{"compound": "SrCu3", "space_group": "R-3m, no. 166", "system": "Ag on the Cu site (AgCu) (site 1 of 2), 4.17% Ag doping", "method": "GGA-PBEsol", "density of states within about 0.4 eV of the Fermi energy [states/eV per atom]": 0.399}
{"compound": "Ge5Se6", "space_group": "C2/m, no. 12", "system": "S on the Se site (SSe) (site 1 of 2), 16.7% S doping", "method": "rVV10", "density of states within about 0.4 eV of the Fermi energy [states/eV per atom]": 0.404}
{"compound": "Nb8N", "space_group": "P42/mnm", "method": "GAM", "density of states within about 0.4 eV of the Fermi energy [states/eV per atom]": 0.917}
{"compound": "Mg3ZrIr4", "space_group": "Im-3m, no. 229", "system": "neutral Ir-on-Zr antisite (IrZr), 32-atom simulation cell", "method": "HSE06 hybrid DFT", "density of states within about 0.4 eV of the Fermi energy [states/eV per atom]": 0.324}
{"compound": "Ba2Ga3Si", "space_group": "Fmmm, no. 69", "system": "neutral Ga-on-Si antisite (GaSi), 24-atom simulation cell", "method": "GGA-PBEsol", "density of states within about 0.4 eV of the Fermi energy [states/eV per atom]": 0.561}
{"compound": "Hf4Ti3C2N5", "space_group": "R3m, no. 160", "method": "DFT-LDA", "density of states within about 0.4 eV of the Fermi energy [states/eV per atom]": 0.309}
{"compound": "WC-type NbN", "system": "Mo on the Nb site (MoNb), 5.56% Mo doping", "method": "GGA-PBEsol", "density of states within about 0.4 eV of the Fermi energy [states/eV per atom]": 0.108}
{"compound": "Rh2NiGa3", "space_group": "P4/mmm", "method": "r2SCAN meta-GGA", "density of states within about 0.4 eV of the Fermi energy [states/eV per atom]": 0.429}
{"compound": "PtRhNiAl3", "space_group": "I4/mmm, no. 139", "method": "GGA-PBEsol", "density of states within about 0.4 eV of the Fermi energy [states/eV per atom]": 0.378, "Voigt–Reuss–Hill shear modulus [GPa]": 81.44, "E_VRH [GPa]": 214.6, "ω_max(Γ) of the simulation cell [cm⁻¹]": 361.2, "ν_H": 0.318, "polycrystalline longitudinal elastic wave velocity v_l [km/s]": 5.731}
{"compound": "Si4GeSn3", "space_group": "P3m1", "method": "r2SCAN meta-GGA", "density of states within about 0.4 eV of the Fermi energy [states/eV per atom]": 0.035}
{"compound": "Sc2RuPd", "space_group": "P4/mmm, no. 123", "method": "GGA-PBEsol", "remark": "doubtful", "density of states within about 0.4 eV of the Fermi energy [states/eV per atom]": 0.333}
{"compound": "Ti3IrO", "space_group": "Cmcm, no. 63", "system": "Pb on the Ir site (PbIr), on 1 of 6 sublattice sites", "method": "r2SCAN meta-GGA", "density of states within about 0.4 eV of the Fermi energy [states/eV per atom]": 0.684}
{"compound": "TiNi3Si4", "space_group": "Pmc21, no. 26", "system": "Sb on the Si site (SbSi) (site 3 of 4), 12.5% Sb doping", "method": "HISS", "density of states within about 0.4 eV of the Fermi energy [states/eV per atom]": 0.282}
{"compound": "ThCr2Si2-type LaCo2Si2", "system": "neutral Si-on-Co antisite (SiCo), 25-atom simulation cell", "method": "rMS-RPBEl", "density of states within about 0.4 eV of the Fermi energy [states/eV per atom]": 0.615}
{"compound": "HfPt6Cu", "space_group": "P4/mmm", "system": "neutral Cu-on-Pt antisite (next to 4 Hf and 8 Pt), 32-atom cell", "method": "BEEF-vdW", "density of states within about 0.4 eV of the Fermi energy [states/eV per atom]": 0.756}
{"compound": "YZn2Al2", "space_group": "I4/mmm, no. 139", "system": "Ga on the Al site (GaAl), on 1 of 10 sublattice sites", "method": "OFR2", "density of states within about 0.4 eV of the Fermi energy [states/eV per atom]": 0.273}
{"compound": "Ti2Sn", "space_group": "I4/mmm, no. 139", "method": "GGA-PBEsol", "density of states within about 0.4 eV of the Fermi energy [states/eV per atom]": 1.000}
{"compound": "Ca3TaNb3N8", "space_group": "R-3m, no. 166", "system": "P on the N site (PN) (3-fold site), 12.5% P doping", "method": "r2SCAN+SOC", "density of states within about 0.4 eV of the Fermi energy [states/eV per atom]": 0.266}
{"compound": "MnCo2Al", "space_group": "P4/mmm, no. 123", "system": "neutral Co-on-Al antisite (CoAl), 32-atom simulation cell", "method": "r2SCAN meta-GGA", "density of states within about 0.4 eV of the Fermi energy [states/eV per atom]": 0.592, "DOS spin polarization near E_F [%]": 20.54, "total spin magnetic moment of the cell [Bohr magnetons]": 38.33, "largest local spin magnetic moment μ_spin [Bohr magnetons]": 3.046}
{"compound": "AgSbTe2", "space_group": "P-3m1, no. 164", "method": "GGA-PBEsol", "density of states within about 0.4 eV of the Fermi energy [states/eV per atom]": 0.478}
{"compound": "MoCrC2", "space_group": "P-3m1, no. 164", "system": "neutral Cr monovacancy (VCr) (site 2 of 2), 32-atom simulation cell", "method": "HSE06 hybrid DFT", "density of states within about 0.4 eV of the Fermi energy [states/eV per atom]": 0.365}
{"compound": "MgRh3Zn2O8", "space_group": "R-3m, no. 166", "system": "neutral Mg-on-Rh antisite (MgRh), 28-atom simulation cell", "method": "SCAN+rVV10", "density of states within about 0.4 eV of the Fermi energy [states/eV per atom]": 0.547}
{"compound": "Sr3Mg4Au4", "space_group": "Immm", "system": "Li substituting for Au (9-fold site), 1 in 12", "method": "GGA-PBEsol", "density of states within about 0.4 eV of the Fermi energy [states/eV per atom]": 0.508}
{"compound": "LaPt4Ni", "space_group": "P-31m, no. 162", "system": "neutral Pt monovacancy (VPt) (8-fold site), 36-atom simulation cell", "method": "r2SCAN meta-GGA", "density of states within about 0.4 eV of the Fermi energy [states/eV per atom]": 0.725}
{"compound": "IrPd3As8", "space_group": "R-3", "system": "Sb substituting for As (next to 1 As and 3 Pd), 1 in 16", "method": "N12", "density of states within about 0.4 eV of the Fermi energy [states/eV per atom]": 0.333}
{"compound": "EuMg2Sb2", "space_group": "P-3m1, no. 164", "method": "HSE06 hybrid DFT", "density of states within about 0.4 eV of the Fermi energy [states/eV per atom]": 0.008, "largest local spin magnetic moment μ_spin [Bohr magnetons]": 6.944}
{"compound": "Y2Cu2Ge", "space_group": "C2/m, no. 12", "method": "GGA-PBEsol", "density of states within about 0.4 eV of the Fermi energy [states/eV per atom]": 0.630}
{"compound": "MoRu2Ni2", "space_group": "Fmm2", "method": "HSE06 hybrid DFT", "density of states within about 0.4 eV of the Fermi energy [states/eV per atom]": 0.828}
{"compound": "LaPt", "space_group": "Cmcm, no. 63", "system": "neutral Pt monovacancy (VPt), 24-atom simulation cell", "method": "GGA-PBEsol", "density of states within about 0.4 eV of the Fermi energy [states/eV per atom]": 0.728}
{"compound": "TiIrSi", "space_group": "Pnma, no. 62", "system": "Li on the Ti site (LiTi), on 1 of 8 sublattice sites", "method": "GGA-PBEsol", "density of states within about 0.4 eV of the Fermi energy [states/eV per atom]": 0.608}
{"compound": "Ta3Mo2", "space_group": "I4/mmm, no. 139", "system": "neutral H interstitial defect (H_i), 25-atom simulation cell", "method": "BLYP", "density of states within about 0.4 eV of the Fermi energy [states/eV per atom]": 0.778}
{"compound": "Nb3In", "space_group": "P4/mmm", "system": "neutral Nb vacancy (14-fold site), 32-atom cell", "method": "r2SCAN+D3(BJ)", "density of states within about 0.4 eV of the Fermi energy [states/eV per atom]": 0.669}